DFT results

orthorhombic AgAlO₂ | DFT-r2SCAN | density 5.44 g/cm³ | energy above competing phases 83 meV/atom | cohesive energy 5.13 eV/atom
monoclinic C₂H₄B₇N₇ (space group Pm, No. 6) | r2SCAN+rVV10 | density 2.04 g/cm³ | energy above competing phases 11 meV/atom | cohesive energy 6.16 eV/atom
orthorhombic thallium vanadium oxide Tl₃VO₄ (space group Imm2, No. 44) | DFT-r2SCAN | density 7.68 g/cm³ | energy above competing phases 7 meV/atom | cohesive energy 4.46 eV/atom
K7Pd6Se12I (space group R3m) | DFT-r2SCAN | density 4.50 g/cm³ | energy above competing phases 54 meV/atom | cohesive energy 3.22 eV/atom
triclinic KNa₃Ta₄Si₈O₂₈ (space group P1, No. 1) | DFT-r2SCAN | density 4.15 g/cm³ | energy above competing phases 21 meV/atom | cohesive energy 6.44 eV/atom
Cs4CuTa3F22 (space group P-1) | r2SCAN+rVV10 | density 4.80 g/cm³ | energy above competing phases 34 meV/atom | cohesive energy 4.99 eV/atom
tetragonal ordered W₀.₅Mo₀.₅O₃ (space group P4/nmm, No. 129) | r2SCAN+U | density 5.55 g/cm³ | energy above competing phases 23 meV/atom
Fe3Zn (space group Fm-3m) | DFT-r2SCAN | density 7.97 g/cm³ | energy above competing phases 56 meV/atom | cohesive energy 3.82 eV/atom | states at Fermi level 0.37 per eV per atom
hexagonal tin tantalum telluride SnTaTe₂ (space group P6̄m2, No. 187) | r2SCAN+rVV10 | density 8.21 g/cm³ | energy above competing phases 113 meV/atom | cohesive energy 4.43 eV/atom | states at Fermi level 0.54 per eV per atom
orthorhombic ZnGa₄P₄S (space group Imm2, No. 44) | r2SCAN+rVV10 | density 4.16 g/cm³ | energy above competing phases 26 meV/atom | cohesive energy 3.69 eV/atom
tetragonal nickel sulfide NiS (space group P4₂/mmc, No. 131), non-spin-polarized | DFT-r2SCAN | density 4.82 g/cm³ | cohesive energy 4.23 eV/atom | states at Fermi level 0.095 per eV per atom [experiment: NiS (millerite, R3m): density = 5.5 g/cm³ (given as specific gravity); NiS (phase not stated): cohesive energy = 189 kcal/mol, or 4.1 eV per atom]
monoclinic bismuth gallium oxide BiGaO₃ (space group Pc, No. 7) | DFT-r2SCAN | density 8.32 g/cm³ | energy above competing phases 28 meV/atom | cohesive energy 4.40 eV/atom
Cu3SiS4 (space group I-42m) | DFT-r2SCAN | density 4.14 g/cm³ | energy above competing phases -18 meV/atom | cohesive energy 4.05 eV/atom | states at Fermi level 0.83 per eV per atom
Mg3Ni3MnO8 (space group R-3m) | r2SCAN+U | density 4.92 g/cm³ | energy above competing phases 7 meV/atom
orthorhombic manganese titanium oxide Mn₂TiO₆ (space group Pnnm, No. 58) | r2SCAN+U | density 4.85 g/cm³ | energy above competing phases 8 meV/atom
rhombohedral BiSn₄PTe₄ (space group R3m, No. 160) | DFT-r2SCAN | density 6.54 g/cm³ | cohesive energy 2.96 eV/atom